First-principles data

(101) surface of α-cristobalite SiO2 with 4.9 Q³ silanols per nm², reaction O-H* + SiHMe3 → O-SiMe3* + H2 (first ligand exchange), 1.63 nm² supercell by r2SCAN+rVV10 (remark: charges from the smooth valence density) -> Bader charge on the reacting O atom in the transition state -1.52 e, Bader charge on the reacting Si atom in the transition state 2.79 e